Calculated properties

According to r2SCAN, an O vacancy with added H near the interface of amorphous SiO2 on amorphous InGaZnO4 (model 2) (1.2 Å into the amorphous InGaZnO4 from interface 1) (remark: one site in one model; the defect moves or rebonds away from this site; a nearby site is lower; a lower structure may be missing; the passivant doesn't stay bonded at the defect; binding against interstitial H probably comes from the glass's unlike sites, not an attraction; an unsure charge correction; its depth differs with its charge; not checked against measurements) has a binding energy (positive if bound) relative to interstitial H 5.0 Å into the amorphous InGaZnO4, Fermi level at mid-gap of amorphous InGaZnO4 of 1.61 eV.